First-principles data

* MgLaNi2Sb2 (P-3m1): RPA@r2SCAN formation enthalpy -0.70 eV atom⁻¹
* CrMg6 (Fm-3m): AM05 (remark: not the ground state; doubtful: it includes the strain energy of another functional's geometry) formation enthalpy 0.33 eV atom⁻¹
* SSb (P-3m1), -0.5% (0001) biaxial strain: vdW-DF3-opt2 energy relative to the unstrained structure 0.364 meV per atom, mean biaxial stress (tension positive) -0.454 GPa
* Cd8Mg2SSeTe8 (P1), external pressure of 3 GPa: Hartree-Fock theoretical electronic band gap 7.53 eV
* Au6In2SbSn (Pmm2): MGGAC N(E) within ~0.2 eV of EF 0.360 states/eV per atom
* AsS2 (P63/mmc): PET-OMat-S (machine-learned potential) (remark: doubtful: it includes the strain energy of another functional's geometry) energy relative to the C2/m phase 352.8 meV per atom
* AsCaCu (P4/nmm): HSE06 theoretical electronic band gap 0.42 eV
* La3Pd4Zn4 (Immm): SevenNet-0 (machine-learned potential) formation enthalpy -0.71 eV atom⁻¹